An Er dopant on a Sc site in monoclinic ordered Sc₀.₁₂₅Al₀.₈₇₅N [Cm, no. 8] (alloy with an ordered atomic arrangement) was studied in r2SCAN, where its closest erbium–nitrogen distance, charge state +1 equals 2.11 Å and its displacement of Er from the lattice site in charge state +1 equals 0.13 Å.